Within r2SCAN, tetragonal ZnAg3Zr4Bi4 [I4mm, No. 107] (in the unit cell of Mg3ZnZr4Bi4) (remark: without LO-TO splitting) is found to have a highest zone-center phonon frequency of 206 cm-1.